First-principles data

formula, space group, system, theory, remark, surface formation energy [J/m²]
(11-2)-oriented Ni5Ir surface, No. 12, -, r²SCAN, -, 2.11
(10-12)-oriented Be3Al2Si6O18 beryl surface, -, -, r²SCAN, -, 1.48
Ni2O(SO4), No. 141, (110) surface plane, r2SCAN+U, -, 0.97
(0001)-oriented corundum-type indium sesquioxide surface, -, -, r²SCAN, -, 1.36
(132)-oriented gallium(II) oxide surface, No. 44, -, r²SCAN, -, 1.18
(110)-oriented Cd2Ge2As3N surface, No. 5, -, r²SCAN, -, 0.69
(111)-oriented LiTl2GaF6 surface, No. 225, -, r²SCAN, may be polar, 0.51
(10-1)-oriented Zr2TaC2 surface, No. 15, -, r²SCAN, -, 1.99